formula & case & method & remark & result \\
\hline
GaAs(110), with one OH on each top Ga and one H on each top As & etch step *Ga + *OH + HF(g) + HF(g) → *Ga-F + HF(g) + H2O(g) (HF turning OH into H2O, with a second HF as the proton's relay), 1.35 nm² cell & r2SCAN+rVV10 & not checked against measurements; the surface is metastable, as it has a lower form & total binding energy of the two co-adsorbed molecules before reaction (negative if bound) -1.48 eV; net reaction energy including product desorption, relative to the separated reactants -0.40 eV; reaction energy before product desorption, relative to the separated reactants -1.67 eV; total desorption energy of both gaseous products 1.27 eV \\
gas-phase reaction Bi(NMe2)3 + H2O → Bi(NMe2)2(OH) + HNMe2 & - & r2SCAN-D4//PBE0-D3(BJ) & not checked against measurements & ΔrH(298 K) -30.8 kJ mol⁻¹ \\
elementary step RuO(acac)* → O* + Ru(acac)* over Ru(10$\bar{1}$1) & acac: acetylacetonate & harmonic transition-state theory on rev-vdW-DF2 & this method missed its lab check on barriers; close to its periodic image, so may depend on the cell's size & log10 of the reverse reaction rate per site in s⁻¹ at unit coverages and 300 °C 7.7 \\
La-doped wurtzite Al$_{0.67}$Sc$_{0.33}$N with La on 16.7% of cation sites & (0001) film at +1% biaxial strain, one quasi-random Al24Sc16La8N48 cell, lowest unconstrained path found for polarization reversal in 48 formula units & DFT (r2SCAN) & not checked against measurements & transition-state energy for polarization switching, relative to the initial polar state 26.0 meV per formula unit \\
Re substitutional at the Se site of freestanding single-layer 2H-WSe$_{2}$ & - & hybrid DFT (HSE06) & such values missed their lab check & (1+/0) defect level above the top of the valence band -0.01 eV; (1+/0) defect level below the bottom of the conduction band 2.09 eV; ε(+1/0) vs. vacuum -5.49 eV; (0/1-) defect level above the top of the valence band 1.87 eV; (0/1-) defect level below the bottom of the conduction band 0.21 eV; ε(0/-1) vs. vacuum -3.61 eV \\
aqueous cleavage of the Si-O bond of Si(OH)3-OB(OH)3⁻ (a cluster model of borosilicate glass) by acid hydrolysis with H3O⁺ & 3 further explicit waters, etchant at 1 mol/L, associative path & ωB97M-V/SMD//B3LYP-D4 & this method missed its lab check; the change with temperature is unreliable & effective activation Gibbs energy at 80 °C (maximum rise above the lowest preceding minimum, reactants included) 66.3 kJ mol⁻¹; log10 of the Eyring rate constant per bond (s⁻¹) at 80 °C and 1 M etchant 3.1; effective activation Gibbs energy at 160 °C (maximum rise above the lowest preceding minimum, reactants included) 77.4 kJ mol⁻¹; log10 of the Eyring rate constant per bond (s⁻¹) at 160 °C and 1 M etchant 3.6 \\
amorphous InGaZnO4 & In atom (bonded to 5 O; 3.42 Å from the defect) at an O vacancy holding two H (charge +2; as one H on metal and a hydroxyl; the missing O was bonded to 2 In and 1 Ga; nearest metals Ga at 1.8 Å, In at 2.1 Å, In at 3.0 Å, Ga at 3.7 Å and Ga at 3.7 Å) & HSE06 on r2SCAN geometries & such values missed their lab check, which had only other elements; a learned potential made the glass & QCC C_Q for In-115 131 MHz \\
gaseous TeOF3 & name: trifluorooxotellurium & ωB97M-V//ωB97X-D3(BJ) & - & proportion of O 2p character in the extra electron's orbital in the optimised anion structure 58 %; proportion of F 2p character in the extra electron's orbital in the optimised anion structure 19 %; proportion of Te 5s character in the extra electron's orbital in the optimised anion structure 11 %; proportion of Te 5p character in the extra electron's orbital in the optimised anion structure 9 %; RMS orbital radius of the additional electron in the relaxed negative ion 1.7 Å \\
dried non-crystalline SiO$_{2}$ with strained, surface-exposed Si and free OH at an areal density of 1.4 nm⁻² & O atom (bonded to H and C, and to Si of the surface) of intact adsorbed iPrOH, coverage 0.69 per nm² & PBEsol ΔSCF on r2SCAN+rVV10 geometries & not checked against measurements; one small patch, and a learned potential made the glass; the surface is metastable, as it has a lower form; at best metastable, as a reacted form is lower & core-level O 1s binding-energy shift (relative to O bonded to H and C in gaseous iPrOH) 2.45 eV \\
clean tungsten (110) surface & isopropoxodimethylaluminium adsorbed on a full inhibitor layer of bis(dimethylamino)dimethylsilane (bound by SiMe2(NMe2)2 → SiC4H12N* + C2H6N*; 1.3 per nm²), 1.48 nm² cell, gas at 10 Pa & transition-state theory on optB88-vdW//r2SCAN+rVV10 & not checked against measurements; with estimated vibrations & log10 θ$_{eq}$ of the intact molecule at 250 °C, neglecting reactions -7.7 \\
amorphous In-Ga-Zn oxide (In:Ga:Zn = 1:1:4) & O atom (bonded to 1 In and 3 Zn; 3.87 Å from the defect) at interstitial H (charge -1; as a hydroxyl; nearest metals Ga at 2.4 Å, Zn at 2.5 Å, Zn at 2.6 Å, Ga at 2.8 Å and Ga at 3.0 Å) & DFT (r2SCAN) & not checked against measurements; a learned potential made the glass; it may ionize in a larger cell; metals trap two of the electrons, and in HSE06 such forms are almost never as stable as charge +1; without the cell's charged background, about 0.2 eV higher per unit of positive charge; with the core hole its sign may differ & O 1s BE shift (initial state only) vs. mean O BE of the defect-free film -0.31 eV; defect-induced initial-state shift in the O 1s binding energy of the same atom -0.09 eV \\
gas-phase ion-pair formation e⁻ + MnMe(CO)4 → Mn(CO)4⁺ + CH3⁻ + e⁻ & - & B2GP-PLYP-D3(BJ)//ωB97X-D3(BJ) & not checked against measurements; a ground state's spin is unsure & thermochemical threshold at 0 K 10.33 eV \\
amorphous form of Ga$_{2}$O$_{3}$ & O atom (neighbours Ga at 1.87 Å (which has 3 O), Ga at 1.87 Å (4 O), Ga at 1.94 Å (5 O); 2.42 Å from the defect) at an O vacancy (charge 0; the missing O was bonded to 3 Ga; nearest metals Ga at 1.3 Å, Ga at 1.7 Å, Ga at 3.0 Å, Ga at 3.2 Å and Ga at 3.3 Å) & r2SCAN with half a core hole & such values missed their lab check; a learned potential made the glass; includes a lasting rearrangement of the glass & O K-edge absorption onset shift relative to the same atom without the defect -0.19 eV; O K-edge XANES centroid shift (same atom, with defect minus without) -0.38 eV \\
H:Si$_{0.5}$Ge$_{0.5}$(100)-2×1 (two H per dimer, one on each atom) & reaction Si-H* + Hf(NMe2)4 → Si-Hf(NMe2)3* + HNMe2 (ligand exchange on a hydrogen-ended surface), 1.22 nm² cell & HSE06-D3(BJ)//r2SCAN+rVV10 & not checked against measurements; a lower path may exist; one random arrangement of the alloy & surface reaction barrier from the adsorbed reactant, E$_{act}$ 0.53 eV; apparent activation energy (TS relative to the separated reactants) -0.30 eV; reverse barrier from the adsorbed products 0.42 eV; effective energy barrier including the desorption step (largest climb from any state to any later state) 0.53 eV \\
first intermediate (INT1) of the SiH(GeH$_{3}$)(OH)-GeH$_{3}$ + HF$_{2}$⁻ reaction in water (Si–Ge bond cleavage, cluster model of SiGe) & 3 further explicit waters, etchant at 1 mol/L, associative path; at this point: adduct & ωB97M-V/SMD//B3LYP-D4 & - & Wiberg bond order (WBO) of the silicon–germanium bond to the leaving group 0.93; IAO atomic charge at the Si centre 0.86 e; partial charge on the leaving germanium from intrinsic atomic orbital analysis 0.16 e; Wiberg bond index of the newly formed Si–F bond 0.41 \\
fcc Cu(111)/hcp Ru(0001)/fcc Cu(111) junction with 4 atomic layers of Ru & listed from the bottom up, matched at 13:12:13 surface cells, strained by up to 1.8%, each crystal's close-packed rows turned from the last one's by 16° then 16°, the two leads aligned & DFT (r2SCAN) & an idealized interface & interplanar spacing across the interface between Ru and the upper Cu 2.28 Å; minimum Ru–Cu distance between the Ru and the top Cu 2.46 Å \\